crystal	functional	hole mobility from full matrix elements [cm²/(V s)]
zinc-blende MgTe	full matrix elements in PBEsol, on HSE06's bands	35